| Compound | Symmetry | System | Functional | Result | lab value |
|---|---|---|---|---|---|
| CaPtTe | F4̄3m | - | PBE | crystallographic density Dx 8.07 g/cm3; energy of cohesion 4.26 eV per atom; density of states at the Fermi energy 0.04 per eV per atom | - |
| B₂CaCo₂Ru | Cmmm | NM calculation | r2SCAN | crystallographic density Dx 6.78 g/cm3; energy of cohesion 5.27 eV per atom; density of states at the Fermi energy 0.555 per eV per atom | - |
| In₂STe | Cm | - | r2SCAN+rVV10 | crystallographic density Dx 5.11 g/cm3; energy of cohesion 3.26 eV per atom | - |
| rock-salt NNb | - | - | r2SCAN | crystallographic density Dx 8.27 g/cm3; decomposition energy ΔEd (compound minus competing phases) 225 meV atom⁻¹; energy of cohesion 6.72 eV per atom; density of states at the Fermi energy 0.43 per eV per atom | density = 8.47 g/cm³ (fcc), cohesive energy = 7.49 eV per atom (NaCl type) |
| Tl3VO4 | I-42m | - | r2SCAN | crystallographic density Dx 7.21 g/cm3; decomposition energy ΔEd (compound minus competing phases) 90 meV atom⁻¹; energy of cohesion 4.37 eV per atom | - |
| Al₅IrOsRe₃ | P4mm | - | r2SCAN | crystallographic density Dx 12.83 g/cm3; energy of cohesion 6.05 eV per atom; density of states at the Fermi energy 0.41 per eV per atom | - |
| CaFe₄MgP₄ | P4/mmm | - | r2SCAN+rVV10 | crystallographic density Dx 5.12 g/cm3; energy of cohesion 4.40 eV per atom; density of states at the Fermi energy 0.358 per eV per atom | - |
| Ba₂CsO₉Pa₂Y | P3̄m1 | - | r2SCAN | crystallographic density Dx 7.08 g/cm3; decomposition energy ΔEd (compound minus competing phases) 21 meV atom⁻¹; energy of cohesion 6.67 eV per atom | - |